{"formula": "hydroxylated m-HfO2(001) surface with 7.6 nm⁻² of bridging OH", "case": "reaction O-H* + O-AlMe2* → (O)2AlMe* + CH4 (later ligand exchange; following O-H* + AlMe3 → O-AlMe2* + CH4; the grafted Al is bonded to two O and one OH of the surface), cell area 1.06 nm²", "xc": "RPBE//r2SCAN+rVV10", "remark": "not checked against measurements", "reaction energy (to the separated products, at the best site found) [eV]": -1.63}